Simulation summary

Within HSE06+D3(BJ), S on O's site near the interface of amorphous HfO2 on monolayer WS2 (6.0 Å into the amorphous HfO2 from interface 1, at a site bonded to 3 Hf) (remark: one site in one model; one charge is only metastable; this method missed its lab check) is found to have a transition level above valence band of monolayer WS2 (+1/0) of -0.01 eV, a transition level below conduction band of monolayer WS2 (+1/0) of 2.08 eV, a transition level above valence band of amorphous HfO2 (+1/0) of 1.29 eV and a transition level below conduction band of amorphous HfO2 (+1/0) of 4.27 eV.